Task: estimate the r²SCAN+rVV10 result for a film of Ta₂C (101̄0) on ferroelectric orthorhombic HfO₂ (100) (remark: this method failed a lab check: work of separation).
Answer: work of separation 2.34 J/m²